Simulation summary

crystal & symmetry & system & theory & atomic volume [Å³/atom] \\
\hline
InCu$_2$ScO$_4$ & #164 & (0001) in-plane biaxial strain of -1% & MACE-MPA-0 (machine-learned potential) & 13.5 \\
Ba2La2MnO6 & I4/mmm & - & DFT (PBEsol) & 16.4 \\